Formula & Case & Functional & Remark & Enthalpy change of the reaction at 298 K [eV] \\
\hline
reaction IrCl(CO)3(g) + 1/4 [AlH(CH3)2]2(g) → Ir(s) + 1/2 Al(CH3)Cl2(g) + 3 CO(g) + 1/2 CH4(g) & - & CCSD(T) with measured sublimation enthalpies & - & 0.02 \\
reaction Mo((CH3)3CN)2(N(CH3)2)2(g) + NH3(g) → Mo(s) + 5 CH3NCH2(g) + 2 CH4(g) & - & ωB97M(2) with measured sublimation enthalpies & the same calculation in ωB97M-V missed its lab check & 4.34 \\
reaction 1/2 [RhCl(CO)2]2(g) + 1/2 HCOOH(g) → Rh(s) + 1/2 CO2(g) + 2 CO(g) + HCl(g) & - & ωB97M(2) with measured sublimation enthalpies & the same calculation in ωB97M-V missed its lab check & 1.01 \\
the reaction Ni(iPr-dad)2(g) + 2 SiH4(g) → NiSi2(s) + 4 CH3CN(g) + 4 C2H4(g) + 6 H2(g) & iPr-dad: 1,4-diisopropyl-1,4-diazabutadiene & ωB97M-V with measured sublimation enthalpies and rev-vdW-DF2's formation energy of the solid & this method missed its lab check & 3.85 \\